formula; symmetry; theory; result
aluminium monoxycarbide (Al₂CO); P-4m2; r2SCAN meta-GGA; "EFG tensor eigenvalue V_zz for Al -6.49 ×10²¹ V/m²; asymmetry parameter η of the Al EFG tensor 0.25; magnitude of C_Q(Al) 23.0 MHz; highest-frequency Al NQR line 6.81 MHz; EFG tensor eigenvalue V_zz for C 1.11 ×10²¹ V/m²; asymmetry parameter η of the C EFG tensor 0.00"
Rb2SrI2Cl2; I4/mmm; HSE06 hybrid DFT; calculated E_g 5.0 eV
Rb₂US₂Cl₄; C2/m; r²SCAN+rVV10; "average QTAIM charge of Rb 0.87 e; average QTAIM charge of U 2.29 e; average QTAIM charge of S -0.73 e; average QTAIM charge of Cl -0.64 e"
LaIrPt; P-6m2; r2SCAN meta-GGA; cell volume per atom 23 A^3/atom